DFT results

hydroxylated hexagonal La2O3(0001) (10.0 OH/nm²), surface O atom (bonded to H and 2 La, and to Hf of the adsorbate; donating an H bond to O; 0.1 Å above the adsorbate-free surface's top heavy atom; one of 2 alike) beside the adsorbed product of the step O-H* + HfCl4 → O-HfCl3* + HCl, adsorbed at a surface density of 0.83 × 10¹⁴ per cm² by r²SCAN+rVV10 (remark: one of several forms of this termination; the surface is metastable, as it has a lower form; the product may have lower forms) → O–H bond length 0.97 Å, shortest O–La bond length 2.53 Å, longest O–La bond 2.95 Å, interatomic distance of the O-Hf bond (substrate to adsorbate) 2.11 Å, H···acceptor distance of the hydrogen bond donated to O 2.10 Å
Ge(100)-(2×1) slab with one OH at the same end of every dimer in a row and one H at the opposite end, surface O atom (bonded to H and Ge, and to Mo of the adsorbate; level with the adsorbate-free surface's top heavy atom) beside the adsorbed product of the step O-H* + MoO2Cl2 → O-MoO2Cl* + HCl, adsorbed at a surface density of 0.78 × 10¹⁴ per cm² by r²SCAN+rVV10 (remark: the product may have lower forms) → O–H bond length 0.96 Å, O–Ge bond length 1.83 Å, interatomic distance of the O-Mo bond (substrate to adsorbate) 2.58 Å
(0001) face of low quartz (α-SiO2), terminated by geminal silanols at 9.7 per nm², surface O atom (bonded to H and Si, and to Mo of the adsorbate; donating an H bond to O; 0.2 Å above the adsorbate-free surface's top heavy atom) beside intact adsorbed MoOCl4, adsorbed at a surface density of 0.70 × 10¹⁴ per cm² by r²SCAN+rVV10 → O–H bond length 0.98 Å, O–Si bond length 1.66 Å, interatomic distance of the O-Mo bond (substrate to adsorbate) 2.47 Å, H···acceptor distance of the hydrogen bond donated to O 1.92 Å
(0001)-oriented α-Al2O3 with its surface hydroxylated to 15.3 bridging OH per nm², surface O atom (bonded to H and 2 Al, and to Ti of the adsorbate; donating 2 H bonds to O; 0.1 Å above the adsorbate-free surface's top heavy atom) beside intact adsorbed Ti(OiPr)4, adsorbed at a surface density of 0.73 × 10¹⁴ per cm² by r²SCAN+rVV10 → O–H bond length 0.98 Å, shortest O–Al bond length 1.86 Å, longest O–Al bond 2.10 Å, interatomic distance of the O-Ti bond (substrate to adsorbate) 2.46 Å, shortest donated H···O hydrogen-bond length 2.00 Å